At the DFT (PBE) level, the (010) surface plane of ordered BaSi1.5Ge0.5 in Imm2 (9.4 Å slab) (remark: doubtful: it includes the strain energy of another functional's geometry) shows a surface energy of 0.67 J/m².

According to DFT (r2SCAN), the (010) surface plane of SnGeSb2Te5 in Cm (12.4 Å slab) (remark: doubtful: it includes the strain energy of another functional's geometry) has a surface energy of 0.15 J/m².

At the PET-OMat-S (machine-learned potential) level, the (010) surface plane of FeCoB2 in P2_1/m (7.5 Å slab) shows a surface energy of 3.03 J/m².

At the DFT (PBEsol) level, the (110) surface plane of AlTaO4 in I4_1md (9.2 Å slab) shows a surface energy of 1.24 J/m².

At the PBEsol+D3 level, the (11-20) surface plane of hexagonal InN (5.4 Å slab) (remark: doubtful: it includes the strain energy of another functional's geometry) shows a surface energy of 1.64 J/m².

At the PET-OMat-S (machine-learned potential) level, the (10-10) surface of TiSiC2 in P63mc (13.8 Å film) shows a surface energy of 1.46 J/m².

At the DFT (PBEsol) level, the (010) surface plane of VTaSe4 in Cmmm (8.9 Å slab) (remark: doubtful: it includes the strain energy of another functional's geometry) shows a surface energy of 0.31 J/m².

According to DFT (PBE), the (100) surface plane of GaAl5As6 in C2/m (13.4 Å slab) has a surface energy of 0.52 J/m².

According to DFT (r2SCAN), the (111) surface plane of K2PdCl6 in Fm-3m (11.5 Å slab) (remark: doubtful: it includes the strain energy of another functional's geometry) has a surface energy of 0.10 J/m².

According to EAM (force field), the (10-10) surface plane of hexagonal close-packed Pd (14.4 Å slab) has a surface energy of 1.60 J/m². Measurements on Pd (fcc, Fm-3m) find a mean surface energy of 2.1 J/m².

At the DFT (PBE) level, the (11-20) surface of Hf2Ti2CN3 in R-3m (4.7 Å film) shows a surface energy of 3.00 J/m².

At the DFT (PBEsol) level, the (11-20) surface of Mo3CrN4 in P-6m2 (7.0 Å film) (remark: doubtful) shows a surface energy of 2.63 J/m².

At the SevenNet-l3i5 (machine-learned potential) level, the (001) surface plane of Th2CeO6 in Immm (11.7 Å slab) shows a surface energy of 1.14 J/m².

At the DFT (PBE) level, the (001) surface of LiAg2 in P2/m (6.7 Å film) (remark: doubtful: it includes the strain energy of another functional's geometry) shows a surface energy of 0.80 J/m².

According to DFT (PBEsol), the (11-20) surface plane of α-LiAlO2 in R-3m (5.6 Å slab) has a surface energy of 2.10 J/m².

At the DFT (PBE) level, the (110) surface plane of delta′-Ti2N (7.3 Å slab) (remark: doubtful: it includes the strain energy of another functional's geometry) shows a surface energy of 2.73 J/m².